Task: estimate the SevenNet-l3i5 (machine-learned potential) result for RuCo2NiSi8 in P2/m, no. 10 (-3.6% biaxial strain in the (100) plane, other dimensions held).
Answer: E(ε) − E(0) 41.17 meV/atom and half-trace of the in-plane stress tensor (compression negative) -14.68 GPa

Q: What does optB88-vdW give for hafnon (HfSiO4) (+3.38% shear strain between [100] and [001])?
A: The E(ε) − E(0) is 4.412 meV/atom and the τ is 3.879 GPa.

Task: estimate the PET-OMAD-S (machine-learned potential) result for Ta3NbO10 in Pmm2 (+2% biaxial strain in the (100) plane).
Answer: E(ε) − E(0) 14.24 meV/atom and half-trace of the in-plane stress tensor (compression negative) 8.522 GPa

Q: What does MACE-MPA-0 (machine-learned potential) give for Ag3Cu3Sn2 in Pm, no. 6 (+3% biaxial strain in the (001) plane, other dimensions held)?
A: The E(ε) − E(0) is 14.65 meV/atom and the half-trace of the in-plane stress tensor (compression negative) is 4.154 GPa.

Task: estimate the PET-MAD-S 1.6+D3(BJ) (machine-learned potential) result for Mo2Se3Te in P3m1, no. 156 (-1.6% biaxial strain in the (0001) plane).
Answer: E(ε) − E(0) 5.646 meV/atom and half-trace of the in-plane stress tensor (compression negative) -2.703 GPa

Task: estimate the GGA-PBE result for Al5P3As2 in R3m, no. 160 (-1% uniaxial strain along [0001]).
Answer: E(ε) − E(0) 0.938 meV/atom and uniaxial normal stress (compression negative) -1.371 GPa

Q: What does PET-OMAD-S (machine-learned potential) give for Ba2Cu3O4Cl2 in I4/mmm, no. 139 (+0.75% shear strain between [001] and [100])?
A: The E(ε) − E(0) is 0.038 meV/atom and the τ is 0.096 GPa.

Q: What does PET-OMAD-S (machine-learned potential) give for Sn4SiGe3 in Cm (+3% biaxial strain in the (001) plane)?
A: The E(ε) − E(0) is 12.87 meV/atom and the half-trace of the in-plane stress tensor (compression negative) is 2.361 GPa.

Task: estimate the SevenNet-0 (machine-learned potential) result for Ag2AsO3F in C2/c, no. 15 (-4.5% uniaxial strain along [100], other dimensions held).
Answer: E(ε) − E(0) 6.007 meV/atom and uniaxial normal stress (compression negative) -2.876 GPa

Task: estimate the GGA-PBE result for MgZn5O6 in P31m, no. 157 (+2% biaxial strain in the (10-10) plane, other dimensions held).
Answer: E(ε) − E(0) 8.054 meV/atom and half-trace of the in-plane stress tensor (compression negative) 5.258 GPa

Task: estimate the GGA-PBEsol result for AgCu7O4 in C2/m, no. 12 (+4.5% biaxial strain in the (001) plane, other dimensions held).
Answer: E(ε) − E(0) 32.58 meV/atom and half-trace of the in-plane stress tensor (compression negative) 8.069 GPa

Q: What does Stillinger-Weber (force field) give for ZnHgSSe in Pmm2, no. 25 (+1.5% biaxial strain in the (001) plane)?
A: The E(ε) − E(0) is 2.886 meV/atom and the half-trace of the in-plane stress tensor (compression negative) is 1.272 GPa.